Computed values

The removal of one surface atom as TiBr4(g) on TiSi2(C54)(001), rearranged from the bare surface, at 11.5 adsorbed Br per nm² (1.57 nm² supercell) was studied in RPBE//r²SCAN+rVV10 (remark: not checked against measurements; a rebuilt layer, which a real surface needn't reach; an upper bound), where its removal energy (at the easiest site found, with any ligands taken from the surface) equals -1.06 eV.
The removal of one surface atom as GaH3(g) on H-covered GaAs(110) at a coverage of 3.0 H atoms/nm², starting from the clean surface (1.35 nm² supercell) was studied in r²SCAN+rVV10 (remark: not checked against measurements; an upper bound), where its removal energy (at the easiest site found, with any ligands taken from the surface) equals 4.14 eV.
Within r²SCAN+rVV10, the removal of one surface atom as NH3(g) on slab of GaN(0001) passivated with OH on ¾ of its uppermost Ga atoms and H2O on the remaining ¼, at an added HF coverage of 1.9 per nm² (1.05 nm² supercell) (remark: not checked against measurements; a rebuilt layer, which a real surface needn't reach; an upper bound; the polar slab has an unscreened field; the starting surface has a lower form) is found to have a removal energy (at the easiest site found, with any ligands taken from the surface) of 1.31 eV.
Within RPBE//r²SCAN+rVV10, the removal of one surface atom as CCl2(g) on initially bare diamond(100), with symmetric dimers (2×1), after adsorbing 7.9 HCl per nm² (1.01 nm² supercell) (remark: not checked against measurements; an upper bound; r2SCAN+rVV10's magnetism here may be an artefact) is found to have a removal energy (at the easiest site found, with any ligands taken from the surface) of 7.80 eV.